Computed values

| compound | symmetry | case | theory | remark | result |
|---|---|---|---|---|---|
| Ni4ZnAl3 | P4/mmm | (110) surface, 4.0 Å film | AM05 | - | work function φ 4.4 eV |
| HfZr2NbN4 | R3m | (11-20) face, t_film = 6.4 Å | r2SCAN+SOC | doubtful: it includes the strain energy of another functional's geometry | specific surface energy 2.7 J/m² |